Computed values

DFT-r2SCAN gives MgVRu₂ (space group P4/mmm, no. 123) an incompressibility of 180 GPa.